DFT results

[HSE06] Cd3BeS4 in I-42m: theoretical band gap = 2.7 eV